Computed values

Formula, Symmetry, System, Theory, Remark, Closest Ca···Ca contact [Å], Shortest Ca–Si distance [Å], Closest Si···Si contact [Å]
CaSi₂, R-3m, "antisite disorder, long-range order parameter S = 0.75, with 1 fully ordered and 0 fully disordered", GGA-PBEsol, the lattice partly rebuilt itself on relaxing, 2.99, 2.65, 2.30